First-principles data

Calculations on TiCa2SiO6 (space group Fm-3m) ((001) biaxial strain, ε = +3%) with r²SCAN yield an electron band mass of 1.19 m₀.

Calculations on ZnPbSeTe (space group P3m1) with GGA-PBEsol yield an electron band mass of 0.35 m₀.

Calculations on ordered Ge0.5Si0.5O2 (space group P63) (under uniaxial strain of +3% in the [0001] direction, other dimensions fixed) with GGA-PBEsol yield an electron band mass of 0.54 m₀.

With GGA-PBE, we obtain for MgGe2HfO5 (space group P3m1) (remark: doubtful) an electron band mass of 0.72 m₀.

With GGA-PBE, we obtain for Zn3Sn2MgSe6 (space group P31m) (remark: doubtful: the gap is so narrow that the bands may be inverted) an electron band mass of 0.36 m₀.

With GGA-PBEsol, we obtain for Ba2ZnMoO6 (space group Fm-3m) an electron band mass of 1.41 m₀.

Calculations on ZnBeS2 (space group R3m) with GGA-PBEsol yield an electron band mass of 0.40 m₀.

Calculations on Pb2HfTiO6 (space group R3m) with SCAN yield an electron band mass of 1.30 m₀.

With GGA-PBE, we obtain for LaYS3 (lanthanum yttrium sulfide) (space group P3m1) an electron band mass of 0.67 m₀.

With GGA-PBE, we obtain for Mg2AlTaO6 (space group Fm-3m) an electron band mass of 0.31 m₀.

Calculations on MoW3SSe7 (space group P3m1) ((0001) biaxial strain, ε = -1%) with optB88-vdW yield an electron band mass of 0.51 m₀.

With GGA-PBEsol, we obtain for ordered Mg0.75Zn0.25O (space group Imm2) (+1% uniaxial deformation along [100]) an electron band mass of 0.30 m₀.

Calculations on beta-disodium disulfide with PBE+D3(BJ) yield an electron band mass of 0.49 m₀.

With GGA-PBE, we obtain for thortveitite (scandium pyrosilicate) ((001) biaxial strain, ε = +2%) an electron band mass of 2.14 m₀.

With GGA-PBE, we obtain for In8TeSeS6 (space group Cm) ((010) biaxial strain, ε = -1%) (remark: doubtful: the result may have an error that comes from the set-up or the analysis) an electron band mass of 0.37 m₀.

Calculations on O3-sodium cobalt oxide (space group R-3m) (under uniaxial strain of +3% in the [1-100] direction, other dimensions fixed) with WC yield an electron band mass of 1.13 m₀.